{"compound": "scission of surface-bound CHC(C)CC into surface-bound CCCC and CH on the Al/Ru termination of RuAl(110)", "method": "RPBE//rev-vdW-DF2", "activation energy from the adsorbed reactant [eV]": 0.39}
{"compound": "CN/Ir(100)", "system": "surface cell area 1.19 nm²", "method": "rev-vdW-DF2", "remark": "lies above a mixture of thinner and denser layers in rev-vdW-DF2", "electron work function at a surface coverage of 10.9 nm⁻² [eV]": 8.63, "average Bader charge per adsorbate at a coverage of 10.9 nm⁻² [e]": -0.34}
{"compound": "Co(PF3) adsorbed on Co/Si-terminated CoSi2(110)", "method": "r2SCAN+rVV10//rev-vdW-DF2", "remark": "the same calculation in rev-vdW-DF2 missed its lab check", "E_f (vs. Co(s), HF(g), PH3(g), H2(g)) [eV]": -4.14}
{"compound": "the reaction Al(CH3)3Cl* → Al(CH3)3* + Cl* on W(110)", "method": "harmonic transition-state theory on RPBE//rev-vdW-DF2", "remark": "a bond is so stretched that an adsorbate may be little more than its pieces; only an estimate, as no saddle converged; further bonds break past the saddle", "log₁₀ of the forward rate constant k_f (s⁻¹) at 200 °C": 9.9, "log₁₀ of the forward rate constant k_f (s⁻¹) at 300 °C": 10.4, "log₁₀ of the forward rate constant k_f (s⁻¹) at 400 °C": 10.7}
{"compound": "amorphous indium gallium zinc oxide with an atomic ratio of In:Ga:Zn = 1:4:1", "system": "Zn atom (bonded to 5 O at 2.02 to 2.14 Å), defect-free, melt-quenched sample 5", "method": "HSE06 on r2SCAN geometries", "remark": "such values missed their lab check; a learned potential made the glass", "C_Q (e²qQ/h) of ⁶⁷Zn [MHz]": 17.7}
{"compound": "amorphous oxide of Ga and Zn in the atomic ratio 1:2", "system": "Zn atom (bonded to 4 O; to 5 O without the defect; 2.04 Å from the defect) at an O vacancy with one H 3.9 Å away (charge -1; as H on metal; the missing O was bonded to 1 Ga and 3 Zn; the metals nearest to the vacant site are Zn at 1.5 Å, Zn at 1.6 Å, Zn at 1.8 Å, Zn at 2.0 Å and Zn at 3.3 Å)", "method": "LAK on r2SCAN geometries", "remark": "such values missed their lab check; a learned potential made the glass; metals trap two of the electrons, and in HSE06 such forms are almost never as stable as charge +1", "C_Q (e²qQ/h) of ⁶⁷Zn [MHz]": 16.3}
{"compound": "elementary step CNH* → NH* + C* on the Si-terminated HfSi(210) slab (lattice axes b < c < a)", "method": "RPBE//rev-vdW-DF2", "remark": "the surface itself rearranges; a much lower path may exist", "activation energy from the adsorbed reactant [eV]": 1.32}
{"compound": "α-quartz silicon dioxide", "system": "Hg(Si) defect, charge +1, spin 3/2, about C1 symmetry, nucleus: O with 1 Si at 1.62 Å and 1 Hg at 1.93 Å, 2.97 Å from the atom with the most spin", "method": "HSE06", "remark": "a lower, rearranged state exists; the ground state is unsure", "site-projected net spin of p character (PAW sphere) [electrons]": 0.107}